amorphous InGaZnO4, O atom (bonded to 1 In and 2 Ga; 3.46 Å from the defect) at an O vacancy holding one H (charge +1; as H on metal; the missing O was bonded to 2 Ga and 1 Zn; nearest metals Ga at 1.9 Å, Zn at 2.4 Å, Ga at 2.9 Å, Ga at 3.0 Å and In at 3.5 Å) by HSE06 on r2SCAN geometries (remark: such values missed their lab check; a learned potential made the glass) → NQCC C_Q for ¹⁷O 4.94 MHz